DFT results

## strontium aluminum zirconium oxide (SrAl$_{2}$ZrO$_{6}$) in R32, No. 155
WC results
remark: doubtful: it includes the strain energy of another functional's geometry
ΔE$_{f}$: -3.21 eV per atom

## Al5N2P2As in I-4m2
DFT-HSE06 results
remark: doubtful: it includes the strain energy of another functional's geometry
ΔE$_{f}$: -0.72 eV per atom

## scandium aluminum oxide (ScAlO$_{3}$) in R-3c, No. 167
DFT-PBEsol results
ΔE$_{f}$: -3.30 eV per atom

## yttrium sulfide (Y$_{8}$S$_{3}$) in R-3m, No. 166
DFT-r2SCAN results
ΔE$_{f}$: -1.21 eV per atom

## mercury zinc sulfide (Hg$_{3}$Zn$_{2}$S$_{5}$) in R3m, No. 160
DFT-HSE06 results
remark: doubtful: it includes the strain energy of another functional's geometry
ΔE$_{f}$: -0.47 eV per atom

## V4Mo3Cu in P4/mmm
PET-OMat-S (machine-learned potential) results
ΔE$_{f}$: -0.02 eV per atom

## intermetallic Pt$_{2}$Cu$_{3}$Ga$_{2}$ in R3m, No. 160
PET-OMAD-S (machine-learned potential) results
ΔE$_{f}$: -0.14 eV per atom

## Sn$_{3}$NO$_{4}$F$_{3}$ in R3, No. 146
DFT-PBEsol results
ΔE$_{f}$: -1.35 eV per atom

## C$_{13}$H$_{9}$BrN$_{2}$O$_{2}$Se in P2$_{1}$/c, No. 14
rVV10 results
ΔE$_{f}$: -0.11 eV per atom

## C$_{14}$N$_{2}$H$_{6}$SeS in P1, No. 1
r2SCAN+D4 results
ΔE$_{f}$: 0.04 eV per atom

## C28H32HgO9 in C2
r2SCAN+D3(BJ) results
ΔE$_{f}$: -0.35 eV per atom

## intermetallic ScPt$_{2}$Hg in P4/mmm, No. 123
LAK results
ΔE$_{f}$: -0.56 eV per atom

## Cu$_{3}$VSe$_{2}$Te$_{2}$ in R3m, No. 160
MACE-MPA-0 (machine-learned potential) results
ΔE$_{f}$: -0.38 eV per atom

## HfVSe$_{2}$Te$_{2}$ in Cm, No. 8
HSE06+D3(BJ) results
ΔE$_{f}$: -0.95 eV per atom

## intermetallic Ti$_{3}$MoCo$_{2}$ in P-3m1, No. 164
DFT-r2SCAN results
remark: doubtful: it includes the strain energy of another functional's geometry
ΔE$_{f}$: -0.28 eV per atom

## Cs$_{2}$AlGaC$_{4}$O$_{12}$ in P-1, No. 2
DFT-HSE06 results
ΔE$_{f}$: -1.86 eV per atom

## barium lanthanum selenide (BaLa$_{5}$Se$_{8}$) in I-4, No. 82
DFT-r2SCAN results
ΔE$_{f}$: -2.33 eV per atom

## intermetallic CoPt$_{4}$ in I4/mmm, No. 139, spins ferromagnetic
r2SCAN-L results
remark: doubtful: it includes the strain energy of another functional's geometry
ΔE$_{f}$: -0.03 eV per atom

## CsPbSiO$_{3}$F in P-6m2, No. 187
DFT-HSE06 results
ΔE$_{f}$: -2.06 eV per atom

## ZnSiAs2 in Pna21
DFT-HSE06 results
ΔE$_{f}$: -0.28 eV per atom
measured: ZnSiAs2 (I-42d): formation enthalpy -92.9 kJ/mol, or -0.241 eV/atom

## CsCl-type MnRh
DFT-PBEsol results
ΔE$_{f}$: -0.09 eV per atom

## InAl3SbAs3 in P1
vdW-DF-cx results
remark: doubtful: it includes the strain energy of another functional's geometry
ΔE$_{f}$: -0.32 eV per atom

## intermetallic LuMnAl in Imma, No. 74
DFT-r2SCAN results
remark: doubtful: it includes the strain energy of another functional's geometry
ΔE$_{f}$: -0.36 eV per atom

## Sc$_{2}$Ge$_{2}$Te$_{7}$ in C2/m, No. 12
LAK results
remark: doubtful: it includes the strain energy of another functional's geometry
ΔE$_{f}$: -0.37 eV per atom